Calculated properties

r²SCAN + T-matrix and Boltzmann transport predicts that a germanium-for-indium substitution (GeIn) in InP (charge state +1, free-carrier scattering neglected) (remark: this method missed its lab check on dopants that give free carriers; the defect's scattering is probably a little low) has a lattice thermal conductivity at 300 K (1e17 defects/cm³) of 64.1 W/(m K), a lattice thermal conductivity at 300 K (1e18 defects/cm³) of 63.5 W/(m K), a lattice thermal conductivity at 300 K (1e19 defects/cm³) of 57.8 W/(m K), a lattice thermal conductivity at 300 K (1e20 defects/cm³) of 36.5 W/(m K) and a lattice thermal conductivity at 300 K (1e21 defects/cm³) of 16.2 W/(m K).